Compound & Theory & Remark & Distance to the nearest Co atom (at the easiest hop's saddle) [Å] & Height above the clean surface's outermost atom (at the easiest hop's saddle) [Å] & Bader charge (at the easiest hop's saddle) [e] & Magnitude of its Hirshfeld spin moment (at the easiest hop's saddle) [μB] \\
\hline
a single Ti adatom on Co(0001) under 1.5% of biaxial tension & RPBE & - & 2.25 & 1.75 & 0.92 & 1.27 \\
single Cr adatom on bare CoSi2(111), ending in a Si-Co-Si trilayer & r²SCAN+rVV10 & functionals disagree on its spin & 2.43 & 1.65 & 0.67 & 4.32 \\